Computed values

At the PBE disordered spins, mean field level, orthorhombic MnRhAs [Pnma] (transition: Curie) shows a MFA Curie temperature from disordered spin configurations of 904 K.
At the PBE disordered spins, mean field level, MnFeAs [P-62m] (transition: Curie) shows a MFA Curie temperature from disordered spin configurations of 963 K.